Calculated properties

According to r²SCAN, cubic Mg3ZnO4 [Pm-3m] has a formation enthalpy of -2.7 eV per atom.